Crystal  Case  Theory  Distance from Zr to its nearest bonded neighbor at the lowest-energy domain-wall site [Å]  Bader charge on Zr at the lowest-energy domain-wall site [e]  Shortest bond distance around Zr in the more stable domain [Å]  Bader atomic charge of Zr in the domain where it is most stable [e]
Zr in place of Hf at the 180° domain wall on (010) in polar orthorhombic (Pca21) HfO2  with the tetragonal pattern kept and the polar layers in register, at -2% biaxial strain across the polar axis, charge 0, defect at (0, 0, 0) of the non-polar parent's cell, one defect per 52 Å² of wall  r2SCAN+rVV10  2.02  2.69  2.01  2.69